Calculated properties

At the r²SCAN+rVV10 level, a regular Si-O bond near the interface of HfO2/SiO2 on Si(110) (1.0 Å into the amorphous SiO2 from interface 1, the upper (110) face of Si against SiO2, total charge 0, reaction: among the atoms of Si-O + HF, a step that breaks O-H and F-H and forms O-H, Si-F, O-Hf and Si-F) (remark: one path at one site in one model; a more direct path may be much lower; not checked against measurements) shows an energy of the transition state relative to the neutral site alone and HF in the gas of 0.59 eV.
According to HSE06 hybrid DFT, an O vacancy near the interface of Si4O5N2 on Si(001) (4.7 Å into the amorphous Si4O5N2 from interface 1, total charge 0, reaction: among the atoms of Si-Si + HF, a step that breaks F-H and forms Si-H and Si-F) (remark: one path at one site in one model; a more direct path may be much lower; not checked against measurements) has an energy of the transition state relative to the neutral site alone and HF in the gas of 0.44 eV.